DFT results

crystal; system; method; remark; ΔH(298 K) relative to separated reactants [kJ mol⁻¹]
the reactant complex of the gas-phase protolysis SiHCl2OH + H2O → SiHCl(OH)2 + HCl; singlet; ωB97M-V//ωB97X-D3(BJ); not checked against measurements; -29.1
initial complex formed between Ta(NH₂)₂I₃ and NH₃ in the gas phase before protolytic cleavage to Ta(NH₂)₃I₂ and HI; singlet; r2SCAN-D4//ωB97X-D3(BJ); not checked against measurements; -100.5
exit-channel complex of the gas-phase CoH(PF₃)₄ + OH → Co(PF₃)₄ + H₂O abstraction; doublet; PW6B95-D3(BJ)//ωB97X-D3(BJ); not checked against measurements; -242.0
reactant complex of the gas-phase ligand exchange MoHCp(CO)3 + Al(CH3)3 → MoH(CH3)(CO)3 + Al(CH3)2Cp; singlet; PW6B95-D3(BJ)//ωB97X-D3(BJ); not checked against measurements; -40.8